DFT results

BaGaON (space group Pbca, orthorhombic); r²SCAN; crystal density 6.14 g/cc; decomposition energy (negative if stable) 202 meV per atom; cohesive energy 4.61 eV per atom
In3O2 (space group I4/mmm); PBEsol; volume 18 Å³ per atom
half-Heusler TaIrGe; r2SCAN+rVV10; magnetic moment per atom 0.0 Bohr magnetons per atom
BeGa₄S₇ (space group C2, monoclinic); r²SCAN; rigidity modulus 34 GPa; elastic modulus 83 GPa
CaNb₂CN₂ (space group P6₃/mmc, hexagonal); r²SCAN; volume 12 Å³ per atom
rock-salt HfN (space group Fm-3m); r²SCAN; computed Eg 0.0 eV; vs experiment: band gap = 0 eV (a metal, no gap)
GaAl₃As₄ (space group P-43m, cubic); HSE06; computed Eg 1.9 eV; vs experiment: Ga0.25Al0.75As (alloy, F-43m): band gap = 2.0 eV (300 K, indirect, Schottky barrier photoresponse)
MgNiO2 (space group P4/mmm), temperature: 300, grain: 20, mass of: Mg, mass: 58.7; Boltzmann equation in r2SCAN+U, with Mg's mass set to 58.7 (remark: without scattering by spins); directionally averaged κL at 300 K from the r2SCAN+U phonon BTE with one element's mass altered 38.26 W/m-K; largest principal value of the r2SCAN+U BTE lattice thermal conductivity tensor at 300 K after mass substitution on one element 39.65 W/m-K; lowest directional κL at 300 K (r2SCAN+U, phonon BTE, one element's mass altered) 35.47 W/m-K; ratio of highest to lowest directional lattice thermal conductivity at 300 K from the Boltzmann transport equation with r2SCAN+U and a modified atomic mass for one element 1.12; average isotopically pure lattice thermal conductivity at 300 K (BTE, r2SCAN+U, atomic mass of one element modified) 39.79 W/m-K; κL along a at 300 K (r2SCAN+U BTE, one element's mass changed) 39.65 W/m-K
Cr₃Si₄ (space group I4/mmm, tetragonal); r²SCAN; rigidity modulus 168 GPa; elastic modulus 402 GPa
Si₂₈BC₃₁P₄ (space group P-43m, cubic); r²SCAN; ΔEf -0.2 eV per atom
B2OS2 (space group Cmc21); HSE06; ΔEf -1.0 eV per atom
ScAl₅C₄O (space group R3m, rhombohedral); r2SCAN+rVV10; volume 12 Å³ per atom
SrCuB₃As (space group I4/mmm, tetragonal), (116) surface plane; r²SCAN; surface energy per unit area 1.2 J/m2
ReRuOsB6 (space group Amm2); r²SCAN; rigidity modulus 248 GPa; elastic modulus 598 GPa
Li₆GeSbSe₂ (space group I4/mmm, tetragonal); r2SCAN, from the optical spectrum; Drude plasma energy ħω_p 5.03 eV
Li₂BaGeSe₄ (space group I-42m, tetragonal); HSE06; computed minimum direct energy gap 2.27 eV; vs experiment: band gap = 2.4 eV (tetragonal)
Ti₄Ge₂N₇ (space group P-3m1, trigonal); r2SCAN+rVV10; magnetic moment per atom 0.0 Bohr magnetons per atom
HfSF (space group P213); r²SCAN (remark: the magnetic order is undecided); largest atom-resolved magnetic moment 0.38 μ_B; saturation magnetization 0.24 T; absolute DOS spin polarization at EF 100 %; energy of the lowest non-ferromagnetic order relative to the ferromagnetic state 5 meV per magnetic atom
Si13As9 (space group P2/m), temperature: 300; r²SCAN; r2SCAN BTE lattice thermal conductivity along c at 300 K 7.90 W/m-K
MnPtO₄ (space group P2₁2₁2, orthorhombic), wavelength: 193; HSE06 with independent particles; absorption coefficient α at λ = 193 nm from the HSE06 band structure 111.68 per μm; HSE06 high-frequency dielectric constant in the independent-particle approximation 7.67
FeSbO₂F₂ (space group C2/c, monoclinic); HSE06 with spin-orbit coupling where it matters, averaged at 300 K, over all directions (remark: without spin-orbit coupling); avg. mh* at the HSE06 level 1.59 m_e
MgBeSe₂ (space group Pna2₁, orthorhombic), temperature: 300; r2SCAN+rVV10; highest principal lattice thermal conductivity (LTC) at 300 K from an r2SCAN phonon BTE calculation 15.24 W/m-K; lattice contribution to the thermal conductivity at 300 K (directional average, single isotope per element, r2SCAN + BTE) 15.88 W/m-K; four-phonon scattering rate of heat-carrying phonons normalized to their total rate at 300 K (Boltzmann equation, r2SCAN functional) 8.1 %; Λ50 at 300 K (phonon BTE, r2SCAN) 127.2 nm; κ_lat along the a axis at 300 K from the phonon Boltzmann equation in r2SCAN 14.06 W/m-K; lattice thermal conductivity along the b axis at 300 K (BTE, r2SCAN) 15.24 W/m-K
ScPb3 (space group Pm-3m), (331) surface; r²SCAN; E_vac − EF 3.8 eV
Cu₃ZnMnS₅ (space group R3m, rhombohedral); r²SCAN; rigidity modulus 21 GPa; elastic modulus 59 GPa
Sr18NiTi6Ge2O36 (space group Fmmm); r²SCAN; volume 13 Å³ per atom
Hg₂Hf₇O₁₆ (space group R-3, rhombohedral); r²SCAN; crystal density 10.23 g/cc; decomposition energy (negative if stable) 84 meV per atom; cohesive energy 6.81 eV per atom
Ac₂InGe₂ (space group P4/mbm, tetragonal); PBEsol; volume 28 Å³ per atom
Ag₂CdSiTe₄ (space group I-42m, tetragonal), temperature: 600, bands: hse06, carriers: electrons, doping: 19; strained cells' stresses (r2SCAN+rVV10); input longitudinal modulus for the AMSET calculation 66 GPa
Ti₂O₃ (space group Cc, monoclinic); r2SCAN+U with independent particles and r2SCAN+U's gap; polarization anisotropy of the absorption onset 0.11 eV; IPA optical dielectric constant 7.04; abs. coeff. (589 nm) 38.74 per μm; theoretical maximum solar cell efficiency for a film 30 nm thick 14.3 %; vs experiment: Ti2O3 (R-3c): electronic permittivity = 31.2 (in the basal plane, IR reflectance oscillator fit)
Pu2C3-type La₂C₃, (321) surface plane; r²SCAN (remark: perhaps lowered by a distortion); surface energy per unit area 0.9 J/m2
LuCu₆Ta₇O₂₂ (space group C2, monoclinic); r2SCAN+U; volume 12 Å³ per atom
TmTa₅B₁₂ (space group Pmmm, orthorhombic); r²SCAN; crystal density 11.82 g/cc; DOS at EF 0.24 per eV per atom